First-principles data

* ordered Cd0.5Zn0.5Ga2O4 (F-43m), +3% strain along the [001] axis, no transverse cell relaxation: revPBE+D3(BJ) computed band gap 2.0 eV
* Li2TiO3 (Immm): DFT-PBEsol formation energy from the elements -2.7 eV per atom [experiment: Li2TiO3 (C2/c): formation enthalpy = -1670.7 kJ/mol, or -2.8859 eV/atom (298.15 K)]
* Cr2RbCs2F9 (P63/mmc): PBE+U average volume per atom 19 Å³/atom
* TiGeO4 (Cmmm), +1.6% biaxial strain in the (001) plane: rigid-ion Morse (force field) energy difference ΔE with respect to the unstrained lattice 6.812 meV/atom, mean in-plane stress σ_∥ (positive = tensile) 6.623 GPa
* RhRuZn2 (Fm-3m): DFT-PBE lowest q = 0 optical phonon frequency ν_opt (minus sign if imaginary) 134.6 cm^-1
* AgAu (Pm), under +0.75% shear between [010] and [001]: DFT-PBE computed band gap 0.0 eV
* ordered Ga0.5Al0.5As0.5Sb0.5 (R3m): DFT (LDA) computed minimum vertical band gap 0.483 eV
* ordered Na0.8Li0.2H (I4/mmm): DFT-r2SCAN orientationally averaged effective hole mass (harmonic average) 0.851 mₑ, Voigt–Reuss–Hill shear modulus 23.26 GPa, Young's modulus (Voigt–Reuss–Hill average) 53.60 GPa, elastic stiffness constant C11 58.14 GPa, elastic stiffness constant C12 6.23 GPa
* α-quartz-type BeF2, (0001) biaxial strain, ε = -0.75%: MACE-MPA-0+D3(BJ) (machine-learned potential) lowest q = 0 optical phonon frequency ν_opt (minus sign if imaginary) 91.84 cm^-1
* IrRuBr6 (P-31m): PBE+D3(BJ) (remark: doubtful) electronic density of states near the Fermi level (within about 0.2 eV) 0.268 states/eV per atom
* ordered W0.5Mo0.5Te2, freestanding sheet, in-plane ε_xx = ε_yy = +2.4%: DFT-r2SCAN (remark: without LO-TO splitting) highest-frequency Γ mode without LO–TO splitting 277 cm^-1
* ZrSSe, freestanding sheet: DFT-r2SCAN computed minimum vertical band gap 1.263 eV
* WMoSe2Te2 (P-6m2): optB88-vdW (remark: doubtful: the gap is so narrow that the bands may be inverted) m_e* 0.71 mₑ
* brannerite-type V2CuO6 (C2/m): DFT-PBEsol (remark: doubtful) average volume per atom 11 Å³/atom
* MoSSe, freestanding sheet, in-plane ε_xx = ε_yy = +6%: HSE06@PBE computed band gap 0.9 eV
* Y2Tl2S3O (Pm), (001) biaxial strain, ε = +2%: WC computed band gap 1.3 eV